DFT results

According to DFT-HSE06, the BaAuSbTe3(010) surface (P21/m) (8.9-Å-thick slab) has a calculated bandgap of 1.31 eV.
According to DFT-HSE06, the Y3CuAl5(10-10) surface (P-62m) (12.0-Å-thick slab) has a calculated bandgap of 0.00 eV.
According to DFT-PBEsol, the Ta6Mo5Co(001) surface (Immm) (6.7-Å-thick slab) has a calculated bandgap of 0.00 eV.
According to DFT-HSE06, CuAgIn4Sb2Se4 (C222) has a calculated bandgap of 0.18 eV.
At the DFT-r2SCAN level, Ni8InSn2 (Immm) shows a calculated bandgap of 0.00 eV.
According to DFT-r2SCAN, the gallium monoxide(001) surface (P41212) (6.7-Å-thick slab) has a calculated bandgap of 0.00 eV.
According to HSE12s, the SrCaSi(110) surface (F-43m) (7.8-Å-thick slab) has a calculated bandgap of 0.27 eV.
At the DFT-PBEsol level, Ca4SbTe2Br (Cccm) shows a calculated bandgap of 0.44 eV.
According to DD-RSH-CAM, Cs2Na4CuAgO4 (Cmmm) has a calculated bandgap of 4.67 eV.
At the DFT-PBEsol level, the Pb5S2SeTe2(010) surface (Imm2) (12.4-Å-thick slab) shows a calculated bandgap of 0.94 eV.
At the DFT-HSE06 level, CdAl4P4S (Cm) shows a calculated bandgap of 2.47 eV.
At the DFT-PBEsol level, a two-dimensional structure of MnPSe4 (C2/m) (1 layer thick) shows a calculated bandgap of 0.00 eV.
According to SG4, a thin film exposing the (110) face of Ir2CoGe4 (~10 Å thick, indexed on the ordered crystal's axes) has a calculated bandgap of 0.00 eV.
According to HSEsol+SOC, the Ni3Cu2Ga(100) surface (Cmmm) (7.3-Å-thick slab) has a calculated bandgap of 0.00 eV.
According to SOGGA, Sc3GeTe2 (C2/c) has a calculated bandgap of 0.00 eV.
According to HISS, Nb8Co (I4/mmm) has a calculated bandgap of 0.00 eV.
At the DFT-HSE06 level, the H2MnOCl2(100) surface (Pnma) (4.4-Å-thick slab) shows a calculated bandgap of 4.53 eV.
At the DFT-HSE06 level, the VPtGa(110) surface (I4mm) (9.8-Å-thick slab) shows a calculated bandgap of 0.00 eV.
At the TM level, the L12 Pt3In(111) surface (9.2-Å-thick slab) shows a calculated bandgap of 0.00 eV. When bulk Pt3In (Cu3Au type, Pm-3m) is measured, the band gap is 0 eV (a metal, no gap).
At the DFT-HSE06 level, the PtNiGa(100) surface (C2/m) (12.0-Å-thick slab) shows a calculated bandgap of 0.00 eV.
According to DFT-r2SCAN, the Fe5O8(100) surface (C2/m) (9.5-Å-thick slab) (remark: doubtful: the gap is so narrow that the bands may be crossed or inverted) has a calculated bandgap of 0.11 eV.
At the DFT-PBEsol level, the EuNiSi2(001) surface (Cmcm) (8.0-Å-thick slab) (remark: not the ground state) shows a calculated bandgap of 0.00 eV.
According to DFT (LDA), a sheet of ZnB2C8N8 (P-3m1) (2 layers) has a calculated bandgap of 4.72 eV.
At the DFT-r2SCAN level, the strontium iodide(010) surface (Pbca) (15.2-Å-thick slab) shows a calculated bandgap of 4.24 eV.
According to DFT-HSE06, the (001) surface of RhTaO4 (P2/c) (7.7 Å film) has a calculated bandgap of 1.73 eV.
According to DFT-HSE06, the KLi2AsBr6(11-20) surface (R-3) (6.7-Å-thick slab) has a calculated bandgap of 3.80 eV.
According to HSE12s, Ge2Ga2Bi2SeS (Pm) has a calculated bandgap of 0.42 eV.
According to rev-vdW-DF2, W2B3 (Imm2) has a calculated bandgap of 0.00 eV.
According to DFT-r2SCAN, the (010) surface of Mn2PAs (Pmn21) (10.6 Å film) has a calculated bandgap of 0.00 eV.
At the DFT-HSE06 level, Ta3AsP2 (P-6m2) shows a calculated bandgap of 0.00 eV.
According to DFT-HSE06, the (010) surface of Cu2CdGeS3Te (Cm) (11.9 Å film) has a calculated bandgap of 1.99 eV.
At the DFT-HSE06 level, the (010) surface of Mg2ZnTe3 (Cc) (20.1 Å film) shows a calculated bandgap of 2.96 eV.